Q: What does DFT (PBEsol) give for Ag2LiCl2Br(11-20) [P3m1] (7.7 Å thick layer)?
A: The ionization potential (IP) is 6.2 eV.

Task: estimate the DFT (PBE) result for P on a lattice site (PGe) in Ge-I (site fraction 1/32).
Answer: average DOS within approximately ±0.4 eV of the Fermi level 0.133 states/eV per atom

Task: estimate the DFT (PBE) result for the (11-20) surface of AgGaO2 [P3m1] (6.2 Å film).
Answer: ionization potential (IP) 6.0 eV

Q: What does DFT (PBEsol) give for Ba6N2BiAs [Fm-3m]?
A: The cell volume per atom is 32 A^3/atom.

Q: What does DFT (PBE) give for Si2CGe [Pmn21]?
A: The average DOS within approximately ±0.2 eV of the Fermi level is 0.112 states/eV per atom.

Q: What does DFT (PBE) give for Ge substituting for Ga in a sheet of InGaSSe (1 in 9)?
A: The length of lattice vector a is 3.870 Å, the thickness between the outermost atoms is 5.049 Å, the mean distance between the dopant and its 4 nearest neighbours is 2.562 Å and the areal strain based on area per atom is 1.162 %.

Task: estimate the DFT-LDA result for neutral S on the Mo site (S_Mo) in WMo2VS8 [Imm2] (24-atom simulation cell).
Answer: average DOS within approximately ±0.4 eV of the Fermi level 0.424 states/eV per atom

Q: What does DFT (PBE) give for Ta2O5(0 1 0) [Cmmm] (19.5 Å thick layer)?
A: The ionization potential (IP) is 5.6 eV.

Task: estimate the PBE+D3(BJ) result for ZrCl4 [P2/c] (remark: doubtful).
Answer: directional harmonic mean hole mass ⟨1/mh*⟩⁻¹ 1.812 m_e

Q: What does HSE06@PBE give for Li2ZrN2 [P-3m1]?
A: The calculated bandgap energy is 3.0 eV.

Task: estimate the DFT-LDA result for ZrTiSi4(0 1 0) [Amm2] (7.1 Å thick layer).
Answer: average DOS within approximately ±0.2 eV of the Fermi level 0.656 states/eV per atom

Task: estimate the DFT (PBE) result for a neutral N-site vacancy (VN) (next to 4 Al) in GaAl2N3 [P3m1] (in-plane biaxial strain of +2%, (0001) orientation (pseudocubic {111}), 24-atom simulation cell) (remark: doubtful).
Answer: net magnetic moment of the simulation cell (spin only) 0.499 Bohr magnetons and largest on-site spin moment 0.024 Bohr magnetons

Task: estimate the DFT (PBE) result for a (110) thin film of FePt (around 8 angstroms thick, outermost iron swapped out for molybdenum) (remark: doubtful).
Answer: WF 4.8 eV

Task: estimate the r2SCAN meta-GGA result for a 2D sheet of Ga6Te2SeS3.
Answer: highest Γ-point phonon frequency of the simulation cell 324.4 1/cm

Task: estimate the r2SCAN meta-GGA result for Hf2ZrTiN4 [C2/m].
Answer: shortest interatomic contact 2.191 Å

Q: What does DFT (PBEsol) give for B20 MnSi(0 0 1) [P213] (8.9 Å thick layer)?
A: The average nearest-neighbor distance ⟨dNN⟩ is 2.310 Å, the film thickness measured between the outermost atomic centers is 7.542 Å and the shortest interatomic contact is 2.273 Å.